beta-MgPd3 (Pm-3m); PET-OMat-S (machine-learned potential); Hill shear modulus: 30.36 GPa; VRH-averaged elastic modulus E: 84.34 GPa; elastic modulus C11: 139.0 GPa; elastic modulus C12: 120.3 GPa; elastic modulus C44: 62.99 GPa; Poisson's ratio ν_H in the Hill approximation: 0.389